Calculated properties

free H2(H3SiO)Si-OSiH3 by CCSD(T) (Psi4, jul-cc-pV(D+d)Z) -> energy change on reaction with one CF radical -2.135 eV